Computed values

crystal, space group, measured, functional, formation energy per atom [eV/atom]
Ca8AsP3I4, "R-3m, no. 166", -, r2SCAN+rVV10, -1.65
Al2SbTe4, "P4/nnc, no. 126", -, r2SCAN+rVV10, -0.41
RbCuMn2Cl7, I-4m2, -, r2SCAN+U, -1.45
CsGeNbS5, "P-1, no. 2", -, r2SCAN+rVV10, -1.00
Y2MgZrN, "P4/mmm, no. 123", -, r2SCAN meta-GGA, -0.78
MgMnIn2Br6, "P-1, no. 2", -, r2SCAN+U+rVV10, -1.14
Gd3ReO7, "Cmcm, no. 63", -, r2SCAN meta-GGA, -3.12
cobalt(II) fluoride, "Pnma, no. 62", CoF2 (P42/mnm): formation enthalpy -671.5 kJ/mol (298.15 K), r2SCAN+U, -2.32
Rb3TbSb2Te6, "C2/m, no. 12", -, r2SCAN+rVV10, -0.95
Ca5AgZn4, "P4/mmm, no. 123", -, r2SCAN meta-GGA, -0.24
Pt12ZnSb3, "P4/mmm, no. 123", -, r2SCAN meta-GGA, -0.22
Hf4SnC2P, P-6m2, -, r2SCAN meta-GGA, -1.04
BaGeSe2, "Pmc2_1, no. 26", -, r2SCAN+rVV10, -1.32
Zn4MnS5, "Cm, no. 8", -, r2SCAN meta-GGA, -1.00
K3LiZr2Te6, "C2/m, no. 12", -, r2SCAN+rVV10, -1.20
Cs2HF, "R-3m, no. 166", -, r2SCAN+rVV10, -1.60
RbNaTeCl6, P312, -, r2SCAN+rVV10, -1.44
LiHfON, "P4/mmm, no. 123", -, r2SCAN meta-GGA, -2.36
BaCa5Mg4, "P4/mmm, no. 123", -, r2SCAN meta-GGA, -0.05
AgNTe2, "Cmmm, no. 65", -, r2SCAN+rVV10, 0.06
SrCu(CO3)2, P-1, -, r2SCAN+U, -1.89
BaZnVF7, "P2_1/c, no. 14", -, r2SCAN+U, -3.36
Bi2MgTiO6, P4mm, -, r2SCAN meta-GGA, -2.20
NaUP3O11, "P2_1/c, no. 14", -, r2SCAN meta-GGA, -2.60
MgRuIrSi, F-43m, -, r2SCAN meta-GGA, -0.56
Li5V7O12, P1, -, r2SCAN+U, -2.43
EuSnTeO6, "P312, no. 149", -, r2SCAN meta-GGA, -1.94
Tl3Ce2ZrSe6, "C2/m, no. 12", -, r2SCAN+rVV10, -1.41
Hf2Ni, I4/mcm, -, r2SCAN meta-GGA, -0.32
Cu2MnSbO4, "P-3m1, no. 164", -, r2SCAN+U, -1.05
Ta4NiSi, "P4/mcc, no. 124", -, r2SCAN meta-GGA, -0.44
CaPt2Ga2, P4/nmm, -, r2SCAN meta-GGA, -0.95